DFT results

* Mg5SiO4 (space group No. 166): r2SCAN meta-GGA energy width ΔE of the transparent range above the lowest plasmon resonance 0.27 eV, photon-energy span of the hyperbolic band 1.16 eV, chroma √(a*² + b*²) 27, lightness index L* 76, a* value -7, CIELAB b* 27
* Na3SnBi2 (space group Fmm2): r2SCAN+rVV10 energy width ΔE of the transparent range above the lowest plasmon resonance 0.00 eV, photon-energy span of the hyperbolic band 1.55 eV, chroma √(a*² + b*²) 1, lightness index L* 84, a* value -1, CIELAB b* 0.0
* Ba2BiF2 (space group No. 139): r2SCAN+rVV10 energy width ΔE of the transparent range above the lowest plasmon resonance 1.33 eV, photon-energy span of the hyperbolic band 1.81 eV, chroma √(a*² + b*²) 52, lightness index L* 54, a* value 45, CIELAB b* 26
* half-Heusler MgPtSb (space group F-43m): r2SCAN meta-GGA energy width ΔE of the transparent range above the lowest plasmon resonance 0.00 eV, photon-energy span of the hyperbolic band 0.00 eV, chroma √(a*² + b*²) 36, lightness index L* 55, a* value 36, CIELAB b* -4
* Ca3NdO4 (space group No. 166): r2SCAN meta-GGA energy width ΔE of the transparent range above the lowest plasmon resonance 0.05 eV, photon-energy span of the hyperbolic band 1.53 eV, chroma √(a*² + b*²) 59, lightness index L* 58, a* value -21, CIELAB b* 55
* LaTiN2 (space group P4/nmm): r2SCAN+rVV10 energy width ΔE of the transparent range above the lowest plasmon resonance 0.00 eV, photon-energy span of the hyperbolic band 0.00 eV, chroma √(a*² + b*²) 36, lightness index L* 54, a* value 35, CIELAB b* 4
* MgHfZrN3 (space group No. 44): r2SCAN meta-GGA energy width ΔE of the transparent range above the lowest plasmon resonance 0.77 eV, photon-energy span of the hyperbolic band 0.76 eV, chroma √(a*² + b*²) 27, lightness index L* 56, a* value 21, CIELAB b* 17
* Na2W2O5N (space group No. 123): r2SCAN meta-GGA energy width ΔE of the transparent range above the lowest plasmon resonance 0.89 eV, photon-energy span of the hyperbolic band 0.22 eV, chroma √(a*² + b*²) 30, lightness index L* 35, a* value 15, CIELAB b* -26
* MgTi2Ta2N6 (space group No. 5): r2SCAN meta-GGA energy width ΔE of the transparent range above the lowest plasmon resonance 0.00 eV, photon-energy span of the hyperbolic band 0.00 eV, chroma √(a*² + b*²) 11, lightness index L* 58, a* value -7, CIELAB b* -9
* CaY2Te3 (space group No. 71): r2SCAN meta-GGA energy width ΔE of the transparent range above the lowest plasmon resonance 0.00 eV, photon-energy span of the hyperbolic band 0.00 eV, chroma √(a*² + b*²) 18, lightness index L* 39, a* value 13, CIELAB b* -13
* SmAl2C2 (space group P63/mmc): r2SCAN meta-GGA energy width ΔE of the transparent range above the lowest plasmon resonance 0.16 eV, chroma √(a*² + b*²) 5, lightness index L* 66, a* value -5, CIELAB b* 1, lowest principal plasma energy 0.72 eV
* In5SnO6(OH)6 (space group P1): r2SCAN meta-GGA energy width ΔE of the transparent range above the lowest plasmon resonance 3.29 eV, photon-energy span of the hyperbolic band 0.06 eV, chroma √(a*² + b*²) 15, lightness index L* 21, a* value -4, CIELAB b* -15